Crystal; Space group; Case; Theory; Result
rhombohedral Co2Cu3Al2(11-20) slab; R3m, #160; 5.2 Å film; r2SCAN meta-GGA; "mean distance to the nearest neighbour 2.414 Å; distance between the film's outermost nuclei 4.212 Å; shortest distance between two atoms 2.311 Å"
tetragonal AgAl3(110) slab; P4/nmm, #129; 6.1 Å film; r2SCAN meta-GGA; "mean distance to the nearest neighbour 2.815 Å; distance between the film's outermost nuclei 4.088 Å; shortest distance between two atoms 2.793 Å"
orthorhombic ZnGaSnSb3(100) slab; Imm2, #44; 8.8 Å film; DFT (PBEsol); "mean distance to the nearest neighbour 2.684 Å; distance between the film's outermost nuclei 7.532 Å; shortest distance between two atoms 2.626 Å"
CrPd2O6; C2/m; sheet, 2 layers; r²SCAN+rVV10; "mean distance to the nearest neighbour 1.958 Å; height between the outermost atoms 6.331 Å; mean spacing of the layers 4.342 Å"